Computed values

Crystal & System & Theory & Remark & log10(k_rev/s⁻¹) with zero-point energy correction at 125 °C & log10(k_rev/s⁻¹) with zero-point energy correction at 400 °C \\
\hline
Si3≡C• dangling bond near the SiO2/4H-SiC polar-face interfaces, model 4 & 0.8 Å into the 4H-SiC from interface 2, the C face, (000-1), of 4H-SiC against SiO2, total charge 0, reaction: C• + H2 → C-H + H & HISS + transition-state theory with a kT/h prefactor & one path at one site in one model; the products have a lower arrangement; the same calculation in HSE06 missed its lab check & 7.1 & 9.7 \\